surface reaction Mo(C2H5)I3* + H* ⟶ MoI3* + C2H6* on the Mo(110) slab by RPBE//rev-vdW-DF2 (remark: further bonds break past the saddle) → activation barrier from the separately adsorbed reactants 0.77 eV
surface reaction CH3C(O)NC* + O* ⟶ CH2C(O)NC* + OH* on the Ni(111) slab by RPBE//rev-vdW-DF2 → activation barrier from the separately adsorbed reactants 1.51 eV
the reaction CH3N(C)CH2* + O* → CH3N(C)CH* + OH* on W(110) by r2SCAN+rVV10//rev-vdW-DF2 (remark: the same calculation in rev-vdW-DF2 missed its lab check) → activation barrier from the separately adsorbed reactants 1.52 eV
reaction HI* + O* → OH* + I* on Co/Si-terminated CoSi(100) by rev-vdW-DF2 (remark: this method missed its lab check) → activation barrier from the separately adsorbed reactants 0.25 eV
surface reaction CH3C(O)CHCCHCH* + O* ⟶ CH3C(O)CHCCHC* + OH* on the Ir(111) slab by optB88-vdW//rev-vdW-DF2 (remark: the same calculation in rev-vdW-DF2 missed its lab check) → activation barrier from the separately adsorbed reactants 1.34 eV
reaction Ru(EtCp)(dmpd)* + O* → Ru(EtCp)* + CH3C(CH2)CHC(CH2)(CH3)O* on Ru(10-15), dmpd: 2,4-dimethylpentadienyl by optB88-vdW//rev-vdW-DF2 (remark: the same calculation in rev-vdW-DF2 missed its lab check; the saddle is only one stage's, and another may be higher; a lower path, on which other bonds change too, may exist; the barrier may be far too high, as the path may not begin at the reactant's lowest pose; DFT didn't follow the whole path) → activation barrier from the separately adsorbed reactants 3.49 eV
reaction of adsorbed TaF2 with adsorbed H to form adsorbed TaF and adsorbed HF on the Al-terminated (110) facet of Al3Ta by optB88-vdW//rev-vdW-DF2 (remark: the same calculation in rev-vdW-DF2 missed its lab check; the saddle is only one stage's, and another may be higher; DFT didn't follow the whole path) → activation barrier from the separately adsorbed reactants 1.93 eV
surface reaction Al(N(CH3)2)3(ads) + TiBr4(ads) → Al(N(CH3)2)3Br(ads) + TiBr3(ads) on Al-terminated γ-TiAl(110) by RPBE//rev-vdW-DF2 (remark: may include the slab's own magnetism; the program warned about an electronic state) → activation barrier from the separately adsorbed reactants 0.97 eV
hydrogen abstraction from NH3* by iPr-amd* yielding NH2* and HiPr-amd* on the (111) surface of copper, HiPr-amd: N,N'-diisopropylacetamidine, iPr-amd: N,N'-diisopropylacetamidinate by RPBE//rev-vdW-DF2 → activation barrier from the separately adsorbed reactants 0.92 eV
the reaction RuCl2(CO)3* + AlCl3* → RuCl(CO)3* + AlCl4* on Al-terminated RuAl(100) by optB88-vdW//rev-vdW-DF2 (remark: the same calculation in rev-vdW-DF2 missed its lab check; only an estimate, as no saddle converged) → activation barrier from the separately adsorbed reactants 0.22 eV
the reaction Rh(Cp)* + O* → Rh* + cyclo[CH(O)CHCHCHCH]* on Rh(111) by RPBE//rev-vdW-DF2 (remark: the saddle is only one stage's, and another may be higher; DFT didn't follow the whole path) → activation barrier from the separately adsorbed reactants 2.73 eV
reaction HI* + O* → OH* + I* on Al/Rh-terminated RhAl(110) by rev-vdW-DF2 (remark: this method missed its lab check; the top lies below the separated reactants or products) → activation barrier from the separately adsorbed reactants -0.03 eV
reaction MoH* + H* → Mo* + H2* on Si-terminated hexagonal MoSi2(10-11) by rev-vdW-DF2 (remark: this method missed its lab check; probably too high; only an estimate, as no saddle converged) → activation barrier from the separately adsorbed reactants 0.76 eV
Al(CH3)2Cl* + TiI4* → Al(CH3)2ClI* + TiI3* step on the (110) surface of Al3Ti with Al termination by r2SCAN+rVV10//rev-vdW-DF2 (remark: the same calculation in rev-vdW-DF2 missed its lab check; an adsorbate has partly split; may include the slab's own magnetism; close to its periodic image, so may depend on the cell's size; only an estimate, as no saddle converged) → activation barrier from the separately adsorbed reactants 0.02 eV
reaction Mo(N(CH3)2)2* + H* → Mo(N(CH3)2)* + HN(CH3)2* on Mo/N-terminated β-Mo2N(001) by r2SCAN+rVV10//rev-vdW-DF2 (remark: the same calculation in rev-vdW-DF2 missed its lab check; the saddle is only one stage's, and another may be higher; DFT didn't follow the whole path) → activation barrier from the separately adsorbed reactants 1.59 eV
reaction H2O* + O* → 2 OH* on Si-terminated MnP-type RhSi(011) (axes b < a < c) by r2SCAN+rVV10//rev-vdW-DF2 (remark: the same calculation in rev-vdW-DF2 missed its lab check; the barrier may be too low, as DFT didn't follow the whole path; a lower minimum lies just before the saddle; the top lies below the separated reactants or products) → activation barrier from the separately adsorbed reactants -0.09 eV
H2(ads) + Cl(ads) → HCl(ads) + H(ads) on Si-terminated TaSi2(10-12) by r2SCAN+rVV10//rev-vdW-DF2 (remark: the same calculation in rev-vdW-DF2 missed its lab check) → activation barrier from the separately adsorbed reactants 1.10 eV
the reaction NH3* + Cl* → NH2* + HCl* on Si-terminated PtSi(011) (axes b < a < c) by rev-vdW-DF2 (remark: this method missed its lab check) → activation barrier from the separately adsorbed reactants 1.36 eV
NH3* + Cl* → NH2* + HCl* on the Si-terminated HfSi(210) surface (b < c < a) by rev-vdW-DF2 (remark: this method missed its lab check; freeing the products takes more than this barrier; a reactant or product has no intact minimum) → activation barrier from the separately adsorbed reactants 2.07 eV
the reaction CH3CO* + O* → CH2CO* + OH* on Co(0001) by r2SCAN+rVV10//rev-vdW-DF2 (remark: the same calculation in rev-vdW-DF2 missed its lab check) → activation barrier from the separately adsorbed reactants 1.00 eV
the reaction NbBr5* + Si* → NbBr4* + SiBr* on Si-terminated NbSi2(10-12) by optB88-vdW//rev-vdW-DF2 (remark: the same calculation in rev-vdW-DF2 missed its lab check; further bonds break past the saddle) → activation barrier from the separately adsorbed reactants 0.51 eV
H2O* + I* → HI* + OH* on Si-terminated tetragonal WSi2(112) by RPBE//rev-vdW-DF2 (remark: a lower minimum lies just before the saddle) → activation barrier from the separately adsorbed reactants 0.39 eV
the reaction AlH(CH3)2I* + Cu* → AlH(CH3)I* + Cu(CH3)* on Al-terminated θ-CuAl2(001) by optB88-vdW//rev-vdW-DF2 (remark: the same calculation in rev-vdW-DF2 missed its lab check; the surface itself rearranges; the saddle is only one stage's, and another may be higher; DFT didn't follow the whole path) → activation barrier from the separately adsorbed reactants 0.61 eV
the reaction H2* + F* → HF* + H* on Si-terminated C54-TiSi2(111) by r2SCAN+rVV10//rev-vdW-DF2 (remark: the same calculation in rev-vdW-DF2 missed its lab check; DFT didn't follow the whole path) → activation barrier from the separately adsorbed reactants 1.16 eV